With r2SCAN+rVV10, we obtain for the band of the O-C stretch of CH3 bonded to O (mixed with the bend of CH bonded to two C and Hf; 2 modes per cell) at the reacting site after the step O-H* + Hf(MeCp)2Me(OMe) → O-Hf(MeCp)2(OMe)* + CH4 on α-cristobalite SiO2(101) with 4.9 single silanols per nm² (1.6 nm² cell) (remark: such values missed their lab check in r2SCAN+rVV10; the product may have lower forms) an intensity-weighted band centre (harmonic) of 1067 cm^-1.